First-principles data

According to DFT (PBEsol), Ca2AgSn [Fm-3m] has an average DOS within approximately ±0.2 eV of the Fermi level of 0.428 states/eV per atom, a mean Fermi velocity ⟨v_F⟩ of 5.840 10⁵ m/s, a direction-averaged Drude plasma frequency of 4.238 eV and a product of resistivity and electron mean free path, averaged over directions of 17.07 10⁻¹⁶ Ω m².
At the DFT (PBEsol) level, Cu3Al5 [Fmm2] (at the lattice parameters of Ag3Al5) shows an average DOS within approximately ±0.2 eV of the Fermi level of 0.391 states/eV per atom.
At the DFT (r2SCAN) level, CrB-type YSi (+3% isotropic strain within the (100) plane) shows an average DOS within approximately ±0.2 eV of the Fermi level of 0.534 states/eV per atom, a mean Fermi velocity ⟨v_F⟩ of 4.421 10⁵ m/s, an energy difference ΔE with respect to the unstrained lattice of 21.77 meV/atom and an avg. in-plane stress (+ = tension) of 4.968 GPa.
At the PBEsol+SOC level, Ba2FeInO6 [Fm-3m] (remark: not the ground state) shows an average DOS within approximately ±0.2 eV of the Fermi level of 0.157 states/eV per atom, a highest spin magnetic moment among all atomic sites of 2.330 Bohr magnetons and a maximum magnitude of the site-projected orbital moment of 0.003 Bohr magnetons.
At the r2SCAN+SOC level, ZrAl [Pnma] shows an average DOS within approximately ±0.2 eV of the Fermi level of 0.429 states/eV per atom.
At the hybrid DFT (HSE06) level, MgPdCuGa [F-43m] shows an average DOS within approximately ±0.2 eV of the Fermi level of 0.243 states/eV per atom and a mean Fermi velocity ⟨v_F⟩ of 13.47 10⁵ m/s.
According to r2SCAN+D3(BJ)-ATM+SOC, VRh2Pt [Ama2] has an average DOS within approximately ±0.2 eV of the Fermi level of 0.736 states/eV per atom.
At the rSCAN level, GaAuBi2 [R3m] shows an average DOS within approximately ±0.2 eV of the Fermi level of 0.506 states/eV per atom and a mean Fermi velocity ⟨v_F⟩ of 6.171 10⁵ m/s.
At the DFT (r2SCAN) level, rhombohedral Sb [R-3m] (+1.5% biaxial strain in the (10-10) plane) shows an average DOS within approximately ±0.2 eV of the Fermi level of 0.057 states/eV per atom, an energy difference ΔE with respect to the unstrained lattice of 2.392 meV/atom and an avg. in-plane stress (+ = tension) of 0.831 GPa.
At the DFT (r2SCAN) level, BaRh2Sn [R-3m] shows an average DOS within approximately ±0.2 eV of the Fermi level of 0.686 states/eV per atom, a mean Fermi velocity ⟨v_F⟩ of 4.215 10⁵ m/s, a direction-averaged Drude plasma frequency of 4.321 eV, an unscreened plasma energy in the basal plane of 5.207 eV, a ħω_p,c of 1.334 eV and a product of resistivity and electron mean free path, averaged over directions of 14.05 10⁻¹⁶ Ω m².
According to DFT (r2SCAN), S [P42/mnm] has an average DOS within approximately ±0.2 eV of the Fermi level of 0.513 states/eV per atom and a mean Fermi velocity ⟨v_F⟩ of 5.414 10⁵ m/s.
According to DFT (LDA), ZrNi2Si2 [I4/mmm] (+2.4% biaxial strain in the (001) plane, other dimensions held) has an average DOS within approximately ±0.2 eV of the Fermi level of 0.545 states/eV per atom, an energy difference ΔE with respect to the unstrained lattice of 18.25 meV/atom and an avg. in-plane stress (+ = tension) of 8.759 GPa.
According to SOGGA, Cu3AsS4 [P-43m] has an average DOS within approximately ±0.2 eV of the Fermi level of 0.282 states/eV per atom.
According to optB88-vdW, GaAl3N2As2 [P3m1] has an average DOS within approximately ±0.2 eV of the Fermi level of 0.083 states/eV per atom.
According to DFT (r2SCAN), Ti5Ta [P-1] has an average DOS within approximately ±0.2 eV of the Fermi level of 1.416 states/eV per atom.
At the AM05 level, V3Si [P4/mmm] shows an average DOS within approximately ±0.2 eV of the Fermi level of 0.953 states/eV per atom and a mean Fermi velocity ⟨v_F⟩ of 2.379 10⁵ m/s.
According to EV93, Ga4PN3 [R3m] has an average DOS within approximately ±0.2 eV of the Fermi level of 0.050 states/eV per atom.
At the DFT (PBEsol) level, Nb3TiC2N2 [Pmm2] (on the lattice of Nb3VC2N2) shows an average DOS within approximately ±0.2 eV of the Fermi level of 0.349 states/eV per atom.
According to rev-vdW-DF2, δ-AuSn [P63/mmc] (-0.5% uniaxial strain along [0001]) has an average DOS within approximately ±0.2 eV of the Fermi level of 0.341 states/eV per atom, a mean Fermi velocity ⟨v_F⟩ of 11.34 10⁵ m/s, an energy difference ΔE with respect to the unstrained lattice of 0.178 meV/atom and a uniaxial normal stress (compression negative) of -0.576 GPa.
At the DFT (PBEsol) level, ordered Sn0.25Si0.75 [Cmcm] (-1.5% isotropic strain within the (100) plane) shows an average DOS within approximately ±0.2 eV of the Fermi level of 0.213 states/eV per atom and an avg. in-plane stress (+ = tension) of -1.673 GPa.
At the WC level, Cd3Ga2 [P-3m1] (on the lattice of Ag3Ga2) (remark: doubtful) shows an average DOS within approximately ±0.2 eV of the Fermi level of 0.317 states/eV per atom.
According to DFT (LDA), HfZr2Pd [P4/mmm] has an average DOS within approximately ±0.2 eV of the Fermi level of 0.816 states/eV per atom and a mean Fermi velocity ⟨v_F⟩ of 3.658 10⁵ m/s.
According to DFT (PBEsol), ZrTe2 [P21/m] has an average DOS within approximately ±0.2 eV of the Fermi level of 0.163 states/eV per atom, a G_VRH of 23.22 GPa, a Hill-averaged Young's modulus of 60.94 GPa, a ν_VRH of 0.312, a polycrystalline longitudinal sound velocity of 3.517 km s⁻¹ and a polycrystalline shear wave velocity of 1.839 km s⁻¹.
According to HSE12, InAl4N3As2 [R3m] (at the lattice parameters of InGa4N3As2) has an average DOS within approximately ±0.2 eV of the Fermi level of 0.054 states/eV per atom.